Computed values

We ran r2SCAN+rVV10 on the band of the bend of OH bonded to Si (the lower in wavenumber of 2 such; 2 modes per cell) at the reacting site after the step O-H* + SiMe3(NEt2) → O-SiMe2(NEt2)* + CH4 on amorphous SiO2 surface carrying 4.1 × 10¹⁴ OH/cm² (1.5 nm² cell) (remark: one small patch, and a learned potential made the glass; the product may have lower forms) and found that its proportion of the band due to the named motion is 50 %.